Calculated properties

intermediate in the aqueous cleavage of the Si-H bond of SiF3-H by OH⁻, 3 further explicit waters, etchant at 1 mol/L, associative path; at this point: adduct
functional: ωB97M-V/SMD//B3LYP-D4
Wiberg bond order (WBO) of the silicon–hydrogen bond to the leaving group: 0.81
net atomic charge of the silicon centre from intrinsic atomic orbitals: 1.76 e
IAO atomic charge on the departing H atom: -0.27 e
Wiberg bond index of the newly formed Si–O bond: 0.71

intermediate in the aqueous cleavage of the Si-H bond of Si(SiH3)(SnH3)(OH)-H (a cluster model of SiGeSn) by HF, 3 further explicit waters, etchant at 1 mol/L, associative path; at this point: adduct
functional: ωB97M-V/SMD//B3LYP-D4
Wiberg bond order (WBO) of the silicon–hydrogen bond to the leaving group: 0.87
net atomic charge of the silicon centre from intrinsic atomic orbitals: 0.98 e
IAO atomic charge on the departing H atom: -0.18 e
Wiberg bond index of the newly formed Si–F bond: 0.41

first transition state in the aqueous cleavage of the Si-H bond of Si(SiH3)3-H (a cluster model of silicon) by H2F3⁻, 3 further explicit waters, etchant at 1 mol/L, associative path; at this point: Si-F forms and 3 H transfers
functional: ωB97M-V/SMD//B3LYP-D4
Wiberg bond order (WBO) of the silicon–hydrogen bond to the leaving group: 0.89
net atomic charge of the silicon centre from intrinsic atomic orbitals: 0.31 e
IAO atomic charge on the departing H atom: -0.16 e
Si-F Wiberg bond order (forming bond): 0.24

second transition state in the aqueous cleavage of the Si-H bond of Si(OSiH3)3-H (a cluster model of silicon's native oxide) by acid hydrolysis with H3O⁺, 3 further explicit waters, etchant at 1 mol/L, associative path; at this point: Si-H breaks and 2 H transfers
functional: ωB97M-V/SMD//B3LYP-D4
Wiberg bond order (WBO) of the silicon–hydrogen bond to the leaving group: 0.39
net atomic charge of the silicon centre from intrinsic atomic orbitals: 1.78 e
IAO atomic charge on the departing H atom: -0.27 e

first transition state in the aqueous cleavage of the Si-H bond of SiH(SiH3)2-H (a cluster model of silicon) by water, 3 further explicit waters, in pure water, associative path; at this point: Si-O forms and 2 H transfers
functional: ωB97M-V/SMD//B3LYP-D4
Wiberg bond order (WBO) of the silicon–hydrogen bond to the leaving group: 0.91
net atomic charge of the silicon centre from intrinsic atomic orbitals: 0.38 e
IAO atomic charge on the departing H atom: -0.16 e
Si-O Wiberg bond order (forming bond): 0.32

aqueous Si-H at a corner of a ten-atom cage cut from silicon and capped with H, as on a (111) face, starting species, no attack yet on the dash-marked bond
functional: ωB97M-V/SMD//B3LYP-D4
Wiberg bond order (WBO) of the silicon–hydrogen bond to the leaving group: 0.96
net atomic charge of the silicon centre from intrinsic atomic orbitals: 0.03 e
IAO atomic charge on the departing H atom: -0.08 e
HOMO energy level (E_HOMO): -9.508 eV
orbital energy of the possibly diffuse LUMO: 0.382 eV

third transition state in the aqueous oxidation of the Si-H bond of SiHF2-H by HO2⁻, 3 further explicit waters, etchant at 1 mol/L, multistep oxidation; at this point: Si-O forms and Si-O breaks
functional: ωB97M-V/SMD//B3LYP-D4
Wiberg bond order (WBO) of the silicon–hydrogen bond to the leaving group: 0.87
net atomic charge of the silicon centre from intrinsic atomic orbitals: 1.47 e
IAO atomic charge on the departing H atom: -0.21 e
Si-O Wiberg bond order (forming bond): 0.08

second transition state in the aqueous oxidation of the Si-H bond of Si(GeH3)F2-H (a cluster model of SiGe) by peracetic acid, 3 further explicit waters, etchant at 1 mol/L, multistep oxidation; at this point: H-O forms, Si-H breaks, O-O breaks and H transfer
functional: ωB97M-V/SMD//B3LYP-D4
Wiberg bond order (WBO) of the silicon–hydrogen bond to the leaving group: 0.59
net atomic charge of the silicon centre from intrinsic atomic orbitals: 1.43 e
IAO atomic charge on the departing H atom: -0.19 e

intermediate in the aqueous cleavage of the Si-H bond of Si(BH3⁻)(SiH3)(OH)-H (a cluster model of silicon with boron) by F⁻, 3 further explicit waters, etchant at 1 mol/L, associative path; at this point: adduct
functional: ωB97M-V/SMD//B3LYP-D4
remark: continuum solvation is poor at so high a charge
Wiberg bond order (WBO) of the silicon–hydrogen bond to the leaving group: 0.64
net atomic charge of the silicon centre from intrinsic atomic orbitals: 0.96 e
IAO atomic charge on the departing H atom: -0.34 e
Wiberg bond index of the newly formed Si–F bond: 0.34

the intermediate in the aqueous oxidation of the Si-H bond of SiH(GeH3)F-H (a cluster model of SiGe) by H2O2, 3 further explicit waters, etchant at 1 mol/L, multistep oxidation; at this point: adduct
functional: ωB97M-V/SMD//B3LYP-D4
Wiberg bond order (WBO) of the silicon–hydrogen bond to the leaving group: 0.90
net atomic charge of the silicon centre from intrinsic atomic orbitals: 0.96 e
IAO atomic charge on the departing H atom: -0.19 e
Wiberg bond index of the newly formed Si–O bond: 0.41

intermediate in the aqueous cleavage of the Si-H bond of Si(OH)-H on an edge of a ten-atom cage cut from silicon and capped with H, as on a (100) face (a cluster model of silicon) by F⁻, 3 further explicit waters, etchant at 1 mol/L, associative path; at this point: adduct
functional: ωB97M-V/SMD//B3LYP-D4
Wiberg bond order (WBO) of the silicon–hydrogen bond to the leaving group: 0.84
net atomic charge of the silicon centre from intrinsic atomic orbitals: 1.05 e
IAO atomic charge on the departing H atom: -0.20 e
Wiberg bond index of the newly formed Si–F bond: 0.42

the first transition state in the aqueous cleavage of the Si-H bond of Si(SiH3)3-H (a cluster model of silicon) by water (helped by HF), 3 further explicit waters, etchant at 1 mol/L, associative path; at this point: Si-O forms and 2 H transfers
functional: ωB97M-V/SMD//B3LYP-D4
Wiberg bond order (WBO) of the silicon–hydrogen bond to the leaving group: 0.38
net atomic charge of the silicon centre from intrinsic atomic orbitals: 0.34 e
IAO atomic charge on the departing H atom: -0.32 e
Si-O Wiberg bond order (forming bond): 0.47

intermediate in the aqueous oxidation of the Si-H bond of Si(GeH3)2F-H (a cluster model of SiGe) by peracetic acid, 3 further explicit waters, etchant at 1 mol/L, multistep oxidation; at this point: adduct
functional: ωB97M-V/SMD//B3LYP-D4
Wiberg bond order (WBO) of the silicon–hydrogen bond to the leaving group: 0.90
net atomic charge of the silicon centre from intrinsic atomic orbitals: 0.85 e
IAO atomic charge on the departing H atom: -0.18 e
Wiberg bond index of the newly formed Si–O bond: 0.40

first transition state in the aqueous oxidation of the Si-H bond of SiH3-H by HO2⁻, 3 further explicit waters, etchant at 1 mol/L, multistep oxidation; at this point: Si-O forms
functional: ωB97M-V/SMD//B3LYP-D4
Wiberg bond order (WBO) of the silicon–hydrogen bond to the leaving group: 0.95
net atomic charge of the silicon centre from intrinsic atomic orbitals: 0.59 e
IAO atomic charge on the departing H atom: -0.16 e
Si-O Wiberg bond order (forming bond): 0.09

transition state in the aqueous cleavage of the Si-H bond of Si(SiH3)3-H (a cluster model of silicon) by HF, 3 further explicit waters, etchant at 1 mol/L, direct path with no adduct; at this point: Si-F forms, Si-H breaks and 4 H transfers
functional: ωB97M-V/SMD//B3LYP-D4
Wiberg bond order (WBO) of the silicon–hydrogen bond to the leaving group: 0.42
net atomic charge of the silicon centre from intrinsic atomic orbitals: 0.37 e
IAO atomic charge on the departing H atom: -0.31 e
Si-F Wiberg bond order (forming bond): 0.39

first transition state in the aqueous cleavage of the Si-H bond of Si(SiH3)3-H (a cluster model of silicon) by HF2⁻ with NH4⁺, 3 further explicit waters, etchant at 1 mol/L, its parts already together, associative path; at this point: Si-F forms
functional: ωB97M-V/SMD//B3LYP-D4
Wiberg bond order (WBO) of the silicon–hydrogen bond to the leaving group: 0.93
net atomic charge of the silicon centre from intrinsic atomic orbitals: 0.23 e
IAO atomic charge on the departing H atom: -0.13 e
Si-F Wiberg bond order (forming bond): 0.16